DFT results

Ba2CdHgO4 in P4/mmm, no. 123, lattice fixed to that of Ba2HgZnO4 / optB88-vdW / density of states N(E) averaged over approximately E_F ± 0.2 eV: 0.246 states/eV per atom
TaNbS4 in P-6m2 / rVV10 / density of states N(E) averaged over approximately E_F ± 0.2 eV: 0.858 states/eV per atom / Voigt–Reuss–Hill shear modulus: 30.89 GPa / Young's modulus (Voigt–Reuss–Hill average): 77.58 GPa / C11: 179.3 GPa / C12: 63.97 GPa / C13: 11.82 GPa
AuGaO2 in P3m1, no. 156 / PBE (remark: doubtful) / density of states N(E) averaged over approximately E_F ± 0.2 eV: 0.289 states/eV per atom
Ac4Ge2HgLi in R-3m, no. 166, +3% axial strain in the [0001] direction / SCAN / density of states N(E) averaged over approximately E_F ± 0.2 eV: 0.859 states/eV per atom